With PET-OMat-S (machine-learned potential), we obtain for TiTaGe (titanium tantalum germanide) [I4/mmm] a mean atomic volume of 17 A^3/atom.